First-principles data

A neutral O vacancy (next to 2 Nb) in ordered KTa0.5Nb0.5O3 (P4/mmm) (30-atom cell, chemical potentials of the pure elements) was studied in DFT (PBEsol), where its energy of formation equals 5.35 eV.
Within DFT (PBEsol), a neutral S-on-Se antisite (site 1 of 4) in ordered Hf0.75Ti0.25SSe (P3m1) (48-atom cell, chemical potentials of the pure elements) (remark: doubtful: it includes the strain energy of another functional's geometry) is found to have an energy of formation of -0.44 eV.
A neutral Y-on-In antisite in yttrium scandium indium nitride YScInN3 (P3m1) (24-atom cell, chemical potentials of the pure elements) was studied in DFT (PBEsol), where its energy of formation equals -3.77 eV.
A neutral Sr-on-Bi antisite in Sr4Bi3 intermetallic (I-43d) (28-atom cell, Bi-rich growth conditions) was studied in DFT (PBE) (remark: doubtful: it includes the strain energy of another functional's geometry), where its energy of formation equals 3.26 eV.
A neutral Br vacancy in Sn2KAsBr2 (P-6m2) (24-atom cell, chemical potentials of the pure elements) was studied in PET-OMat-S (machine-learned potential), where its energy of formation equals 2.12 eV.
Neutral C at an interstitial site in hafnium zirconium niobium nitride Hf2ZrNbN4 (Cmmm) (32-atom cell, chemical potentials of the pure elements) was studied in rev-vdW-DF2 (remark: doubtful: it includes the strain energy of another functional's geometry), where its energy of formation equals 6.37 eV.
A neutral Ti vacancy in TiSiC2 (R3m) (28-atom cell, chemical potentials of the pure elements) was studied in DFT (PBE), where its energy of formation equals 7.38 eV.
A neutral Si vacancy in beta-Y2Si2O7 (33-atom cell, chemical potentials of the pure elements) was studied in PW91 (remark: doubtful: it includes the strain energy of another functional's geometry), where its energy of formation equals 14.77 eV.
A neutral As-on-Mo antisite (site 2 of 3) in niobium molybdenum arsenide NbMo3As4 (Pm) (-1% biaxial epitaxial strain on (001) (ordered-phase indexing), 32-atom simulation cell, elemental phases as reference) was studied in DFT (PBEsol), where its energy of formation equals 2.07 eV.
Within DFT (PBE), a neutral Mg vacancy (site 1 of 2) in magnesium iron boride Mg3FeB8 (Cmmm) (24-atom cell, chemical potentials of the pure elements) is found to have an energy of formation of 1.93 eV.
Within vdW-DF-cx, a neutral P vacancy in ordered AlP0.5Sb0.5 (R3m) (28-atom cell, chemical potentials of the pure elements) (remark: doubtful: it includes the strain energy of another functional's geometry) is found to have an energy of formation of 3.31 eV.
A neutral Te-on-S antisite in Cd3SSeTe (P3m1) (under -1.5% of biaxial strain in the (0001) plane (on the ordered crystal's own axes), 24-atom cell, from the pure elements) was studied in DFT (PBEsol), where its energy of formation equals 0.56 eV.
Within DFT (PBE), neutral O at an interstitial site in SnZrS2Se2 (Pm) (24-atom cell, chemical potentials of the pure elements) (remark: doubtful: it includes the strain energy of another functional's geometry) is found to have an energy of formation of -1.74 eV.
A neutral native Zr interstitial in zirconium copper silicide ZrCuSi2 (P4/nmm) (32-atom cell, chemical potentials of the pure elements) was studied in DFT (PBEsol), where its energy of formation equals 2.16 eV.
Within PET-OMAD-S (machine-learned potential), a neutral Ta vacancy in a sheet of tantalum selenide TaSe2 (36-atom cell, Se-rich growth conditions) is found to have an energy of formation of 0.79 eV.
A neutral As vacancy in ordered InP0.5As0.5 (P-4m2) (32-atom cell, chemical potentials of the pure elements) was studied in revPBE+D3(BJ) (remark: doubtful: it includes the strain energy of another functional's geometry), where its energy of formation equals 2.08 eV.